First-principles data

r2SCAN + SOC gives TiP2S6 in Fdd2, no. 43 an intrinsic S at T = 900 K (DOS scattering model) of 759 μV K⁻¹.
r2SCAN + SOC predicts that CuAlSnS4 in Imma (remark: The undoped crystal's own electrons and holes change the coefficient by 10 μV/K or more up to 10¹⁸ per cm³ at 600 K and up to 10¹⁹ at 900 K, and the second set's often at heavier doping and lower temperature too. Those values, of which some even have their sign reversed, hang on the gap, and on giving electrons and holes the same relaxation time. r2SCAN usually makes a gap too narrow. HSE06 gives these bands a gap of 1.46 eV) has an intrinsic S at T = 600 K (DOS scattering model) of -698 μV K⁻¹ and an intrinsic S at T = 900 K (DOS scattering model) of -492 μV K⁻¹.
r2SCAN + SOC predicts that Cu2SnTe3 in Imm2 (remark: The undoped crystal's own electrons and holes change the coefficient by 10 μV/K or more up to 10²⁰ per cm³ at 300 K, up to 10²⁰ at 600 K and up to 10²¹ at 900 K, and the second set's often at heavier doping and lower temperature too. Those values, of which some even have their sign reversed, hang on the overlap, and on giving electrons and holes the same relaxation time. r2SCAN can close a real gap. HSE06 gives these bands no gap) has an intrinsic S at T = 300 K (DOS scattering model) of -11 μV K⁻¹, an intrinsic S at T = 600 K (DOS scattering model) of -15 μV K⁻¹ and an intrinsic S at T = 900 K (DOS scattering model) of -10 μV K⁻¹.
HSE06 + SOC gives Bi4GeS7 in Cm an intrinsic S at T = 300 K (DOS scattering model) of -925 μV K⁻¹, an intrinsic S at T = 600 K (DOS scattering model) of -466 μV K⁻¹ and an intrinsic S at T = 900 K (DOS scattering model) of -311 μV K⁻¹.